GaVF$_6$ [#148] was studied in HSE06, where its lattice constant a equals 5.171 Å, its density equals 3.810 g/cm³ and its longest distance from F to its first shell of neighbours equals 1.938 Å. Within r²SCAN, Pt$_3$RhCa$_2$ [#166] is found to have a lattice constant a of 5.386 Å, a lattice constant c of 13.14 Å, a density of 11.60 g/cm³ and a mean distance to the nearest neighbour of 2.837 Å.